According to DD-PBE0 on HSE06 geometries, Ga on Si's site next to Sc on Si's site in 4H-SiC (P63mc) (4H polytype, charge -1, spin 1/2, on the hexagonal site of Si and the quasi-cubic site of Si, about Cs symmetry) has a total carbon spin population of 0.86 electrons, a total gallium spin population of 0.00 electrons, a total scandium spin population of 0.10 electrons and a total silicon spin population of 0.03 electrons.